A neutral C-on-Si antisite in Si4Ge3C [P-43m] (64-atom cell) was studied in DFT-PBEsol, where its largest shift of a host atom equals 0.362 Å.
Neutral Ga_i in hexagonal ordered In0.5Ga0.5S0.5Se0.5 [P-6m2, hexagonal] (supercell size: 32 atoms) was studied in PBE+D3(BJ), where its largest shift of a host atom equals 0.179 Å.
Within DFT-PBEsol, a neutral Tl interstitial in TlInTe5 [I-4] (28-atom cell) is found to have a largest shift of a host atom of 0.446 Å.
Neutral Bi_i in half-Heusler BiPtGd (supercell size: 24 atoms) was studied in DFT-PBE, where its largest shift of a host atom equals 0.166 Å.
Within DFT-PBEsol, neutral N_i in orthorhombic PdPtGeSi [Pmn2_1, orthorhombic] (supercell size: 32 atoms) is found to have a largest shift of a host atom of 0.590 Å.
A neutral Li interstitial in TiO2-II [Pbcn] (24-atom cell) was studied in DFT-r2SCAN, where its largest shift of a host atom equals 0.174 Å.
Within DFT-PBEsol, neutral Li_i in tetragonal ordered NaBr0.5Cl0.5 [P4/mmm, tetragonal] (supercell size: 32 atoms) is found to have a largest shift of a host atom of 0.472 Å.
Neutral N_i in orthorhombic In2ScYN4 [Pmmm, orthorhombic] (supercell size: 32 atoms) was studied in DFT-PBEsol, where its largest shift of a host atom equals 0.637 Å.
A neutral Li interstitial in MgCdSn2O6 [R3] (40-atom cell) was studied in DFT-PBE, where its largest shift of a host atom equals 0.293 Å.
Neutral O_i in monoclinic V2Cr2O7 [C2/m, monoclinic] (supercell size: 33 atoms) was studied in DFT-PBE, where its largest shift of a host atom equals 0.634 Å.
Within DFT-PBEsol, neutral F_i in rhombohedral lithium hexafluoroarsenate [R-3, rhombohedral] (supercell size: 32 atoms) is found to have a largest shift of a host atom of 0.441 Å.
Neutral H_i in trigonal selenium [P3_121, trigonal] (supercell size: 27 atoms) was studied in DFT-PBEsol, where its largest shift of a host atom equals 0.388 Å.
A neutral O vacancy in AlPO4 [I-4] (under -1% of biaxial strain in the (001) plane, 48-atom cell) was studied in DFT-PBEsol, where its largest shift of a host atom equals 0.696 Å.
Within PBE+D3(BJ), a neutral O interstitial in HfZrS4 [P-3m1] (under +1.5% of biaxial strain in the (0001) plane, 24-atom cell) is found to have a largest shift of a host atom of 0.926 Å.
Within DFT-PBEsol, a neutral B interstitial in Pt3NiAl4 [R3] (under -0.5% of biaxial strain in the (0001) plane ({111} on the underlying cubic axes), 32-atom cell) is found to have a largest shift of a host atom of 0.437 Å.
Within DFT-PBEsol, a neutral O interstitial in WCrB8 [C2/m] (30-atom cell) is found to have a largest shift of a host atom of 0.526 Å.
Neutral N_i in trigonal InTlN2 [P3m1, trigonal] (supercell size: 32 atoms) was studied in DFT-PBEsol, where its largest shift of a host atom equals 0.537 Å.
Neutral Sb_i in half-Heusler NiScSb [F-43m, cubic] (supercell size: 24 atoms) was studied in DFT-r2SCAN, where its largest shift of a host atom equals 0.216 Å.
Within DFT-PBEsol, a neutral Li vacancy in Li4PH [C2/c] (24-atom cell) is found to have a largest shift of a host atom of 1.046 Å.
Neutral H_i in triclinic ordered Na0.5Li0.5CrO2 [P-1, triclinic] (supercell size: 32 atoms) was studied in DFT-PBE, where its largest shift of a host atom equals 0.456 Å.
Within DFT-PBEsol, neutral Cu_i in diamond-cubic germanium (supercell size: 32 atoms) is found to have a largest shift of a host atom of 0.061 Å.
Within DFT-PBE, a neutral H interstitial in Cd2HgS2Se [P3m1] (24-atom cell) is found to have a largest shift of a host atom of 0.677 Å.
Neutral Sc_i in rhombohedral AlScMgO4 [R3m, rhombohedral] ((0001) biaxial strain ε = +0.5% (indexed on the ordered crystal's axes), 28 atoms per cell) was studied in DFT-PBE, where its largest shift of a host atom equals 0.375 Å.
Within DFT (LDA), neutral O_i in rhombohedral NbTaCN [R3m, rhombohedral] (supercell size: 28 atoms) is found to have a largest shift of a host atom of 0.319 Å.
A neutral F interstitial in zinc-blende InAs [F-43m] (32-atom cell) was studied in DFT-PBE, where its largest shift of a host atom equals 0.181 Å.
Within DFT-r2SCAN, neutral H_i in enargite-type copper thiophosphate (supercell size: 32 atoms) is found to have a largest shift of a host atom of 0.583 Å.
Within DFT-PBEsol, neutral W_Ta in tetragonal Al6WTa [P4/mmm, tetragonal] (supercell size: 32 atoms) (remark: doubtful: the cells may differ in a second way, such as a distortion that only some of them made, so their differences needn't come from the stated change) is found to have a largest shift of a host atom of 0.151 Å.
Neutral O_i in monoclinic BiSb3Se6 [Cm, monoclinic] (supercell size: 30 atoms) was studied in PBE+D3(BJ), where its largest shift of a host atom equals 0.523 Å.
Within DFT-r2SCAN, neutral O_i in monoclinic Sn4Pt [C2/c, monoclinic] (supercell size: 30 atoms) is found to have a largest shift of a host atom of 0.321 Å.
Within DFT-PBEsol, a neutral Ta interstitial in Ta2O5 [Pbam] (28-atom cell) is found to have a largest shift of a host atom of 0.639 Å.
Within DFT-PBEsol, neutral O_i in orthorhombic Ti2PbSrO6 [Pmm2, orthorhombic] (supercell size: 40 atoms) is found to have a largest shift of a host atom of 0.767 Å.
Neutral v_O (site 1 of 2) in cubic silica [P2_13, cubic] (supercell size: 24 atoms) was studied in DFT-r2SCAN (remark: doubtful), where its largest shift of a host atom equals 0.880 Å.